β-Ga2O3, iridium on the gallium site, on the Ga site with 6 O neighbours at a mean 2.00 Å, net spin 2 μB at charge +2 and 1 μB at charge +1
functional: HSE06
remark: the host also self-traps holes; such energies were too low in their lab check
vertical PL energy, valence band hole captured by the defect at q = +1: 0.31 eV
vertical absorption energy for exciting a valence band electron to the defect at charge +2: 1.84 eV

monoclinic HfO2 (P21/c), tungsten on the hafnium site adjacent to a vacancy on the hafnium sublattice, net spin 1 μB at charge -1 and 0 μB at charge -2
functional: DD-r2SCAN
remark: one charge is never the lowest (negative U); the host also self-traps holes; such values missed their lab check
vertical PL energy, valence band hole captured by the defect at q = -2: 0.49 eV
vertical absorption energy for exciting a valence band electron to the defect at charge -1: 3.66 eV

monoclinic ZrO2 (P21/c), carbon on the oxygen site, on the O site with 4 Zr neighbours at a mean 2.21 Å, net spin 0 μB at charge 0 and 1 μB at charge -1, in a metastable form at charge 0
functional: HISS
remark: one charge is never the lowest (negative U); a lower electronic state was found; the host also self-traps holes; such values missed their lab check
vertical PL energy, valence band hole captured by the defect at q = -1: 1.30 eV

HfZrO4 (Pc), Ag on Hf's site, net spin 0 μB at charge -1 and 1 μB at charge -2
functional: HISS
remark: the host also self-traps holes; such values missed their lab check
vertical PL energy, valence band hole captured by the defect at q = -2: 0.94 eV
vertical absorption energy for exciting a valence band electron to the defect at charge -1: 3.42 eV